Pt<sub>9</sub>FeTi<sub>2</sub> [P4/mmm] by DFT (r2SCAN) → distance between the nearest titanium and platinum atoms 2.72 Å, distance between the nearest iron and platinum atoms 2.76 Å, shortest Pt–Pt bond length 2.76 Å
LuI3 [R-3] by r2SCAN+rVV10 → distance between the nearest lutetium and iodine atoms 2.97 Å
Ni<sub>6</sub>VTi [P-6m2] by DFT (r2SCAN) → shortest Ni–Ni bond length 2.43 Å, distance between the nearest titanium and nickel atoms 2.50 Å, distance between the nearest vanadium and nickel atoms 2.50 Å
WKSbO<sub>6</sub> [Ima2] by DFT (r2SCAN) → distance between the nearest tungsten and oxygen atoms 1.76 Å, distance between the nearest antimony and oxygen atoms 1.96 Å, distance between the nearest potassium and oxygen atoms 2.76 Å
PaMnBiO<sub>6</sub> [P312] by r2SCAN+U → distance between the nearest manganese and oxygen atoms 1.94 Å, distance between the nearest protactinium and oxygen atoms 2.20 Å, distance between the nearest bismuth and oxygen atoms 2.32 Å
InAuAg [P4/nmm] by DFT (r2SCAN) → distance between the nearest silver and indium atoms 2.88 Å, distance between the nearest gold and indium atoms 2.88 Å
Nd7Pt3 [P63mc] by DFT (r2SCAN) → distance between the nearest neodymium and platinum atoms 2.91 Å
Fe<sub>19</sub>Th<sub>5</sub>P<sub>12</sub> [C2/m] by DFT (r2SCAN) → distance between the nearest iron and phosphorus atoms 2.25 Å, distance between the nearest thorium and phosphorus atoms 2.91 Å
LiKTeI<sub>6</sub> [P312] by r2SCAN+rVV10 → distance between the nearest lithium and iodine atoms 2.94 Å, distance between the nearest tellurium and iodine atoms 2.96 Å, distance between the nearest potassium and iodine atoms 3.44 Å
C<sub>22</sub>H<sub>30</sub>N<sub>12</sub>NiO<sub>8</sub> [P-1] by r2SCAN+rVV10 → distance between the nearest oxygen and hydrogen atoms 0.97 Å, distance between the nearest carbon and hydrogen atoms 1.08 Å, distance between the nearest carbon and oxygen atoms 1.23 Å, shortest N–N bond length 1.31 Å, distance between the nearest carbon and nitrogen atoms 1.33 Å, distance between the nearest nickel and nitrogen atoms 2.04 Å
BiSn<sub>2</sub>In<sub>2</sub> [I4/mmm] by r2SCAN+rVV10 → shortest Sn–Sn bond length 3.25 Å, distance between the nearest indium and tin atoms 3.31 Å, distance between the nearest indium and bismuth atoms 3.42 Å
Mo<sub>3</sub>KFr<sub>2</sub>F<sub>12</sub> [R-3m] by r2SCAN+U → distance between the nearest molybdenum and fluorine atoms 2.03 Å, distance between the nearest potassium and fluorine atoms 2.69 Å, distance between the nearest francium and fluorine atoms 3.02 Å